Calculations on the reaction O-H* + SiMe3(NMe2) → O-SiMe3* + HNMe2 (SiMe3(NMe2) = (dimethylamino)trimethylsilane) on amorphous WO₃, OH coverage 4.1 nm⁻² (native WOx model) (slab cell with a surface area of 1.46 nm²) with r2SCAN+rVV10 (remark: one patch of a glass that a learned potential made) yield a length of the new Si-O bond in the product of 1.70 Å.
With PBEsol on HSE06 geometries, we obtain for Sn on Ga's site next to interstitial O in InGaZnO4 in P2/m (Ga and Zn ordered in rows, charge 0, spin 1/2, about C1 symmetry, nucleus: In with 7 O at 2.17 to 2.38 Å, 2.38 Å from the atom with the most spin) (remark: this charge is never the stable one) a quadrupole coupling eQVzz/h of ¹¹⁵In of 175 MHz and a net spin on the atom (in its Voronoi cell) of -0.002 electrons.
Calculations on La on Mg's site in MgO in Fm-3m (charge +1, no free-carrier scattering) with PBEsol (partly with r2SCAN force constants) + T-matrix and Boltzmann transport (remark: the same calculation in r2SCAN missed its lab check on dopants that give free carriers; the defect's scattering is probably a little low) yield a threshold defect concentration (lowering the lattice thermal conductivity at 300 K by 10%) of 1.4e+19 cm⁻³ and a threshold defect concentration (lowering the lattice thermal conductivity at 300 K by 50%) of 2e+20 cm⁻³.
With r2SCAN+rVV10//rev-vdW-DF2, we obtain for the reaction RuO(cymene)* → RuO* + cymene* on Ru(10-15) (cymene: p-cymene) (remark: the same calculation in rev-vdW-DF2 missed its lab check; a bond is so stretched that an adsorbate may be little more than its pieces; the path may not begin at the reactant's pose) an activation barrier from the adsorbed reactant of 0.25 eV.
Calculations on the cleavage of the Si–Si bond in the Si cluster model Si(OH)₃-SiH₃ by aqueous F⁻ (6 added explicit waters, c(etchant) = 1 mol/L, along the associative path) with ωB97M-V/C-PCM//B3LYP-D4 (remark: this method missed its lab check) yield a Gibbs energy barrier at 25 °C (largest rise from the reactants or any minimum reached first) of 39.6 kJ/mol and a log10 of the Eyring rate per bond in s⁻¹ (25 °C, 1 mol/L of etchant) of 5.9.
Calculations on a kink in the [11̄1]-oriented step on the (110) surface of Mo (molybdenum) in Im3̄m (non-reconstructed (17 14 5̄) vicinal slab, 11.7 Å kink separation, 9.1 Å terrace width, mean for 8-coordinate molybdenum atoms counting bonds up to 3.25 Å) with PBEsol yield an outward displacement from the bulk site (normal to the vicinal surface) of -0.19 Å, a mean change in its bond lengths from the bulk of -3.0 % and a centre of its occupied d states (relative to the Fermi level) of -2.22 eV.
With HSE06, we obtain for w-ZnS:Mg with Mg at 8.33% of cation sites (zero pressure, one Zn₄₄Mg₄S₄₈ SQS) (remark: not checked against measurements) a lattice constant a of 3.850 Å and a lattice constant c of 6.296 Å.
Calculations on an O atom (neighbours Zn at 2.00 Å (which has 3 O), Zn at 2.02 Å (5 O), In at 2.06 Å (5 O), In at 2.14 Å (5 O); 2.75 Å from the defect) at an O vacancy holding one H (charge +1; as H on metal; the missing O was bonded to 3 In and 1 Zn; nearest metals Zn at 1.9 Å, In at 2.2 Å, In at 2.6 Å, In at 2.7 Å and Zn at 2.7 Å) in amorphous In-Zn-O with In:Zn = 1:1 with LAK on r2SCAN geometries (remark: such values missed their lab check; a learned potential made the glass) yield a quadrupole coupling C_Q of ¹⁷O of -2.28 MHz and a field-gradient asymmetry η of 0.76.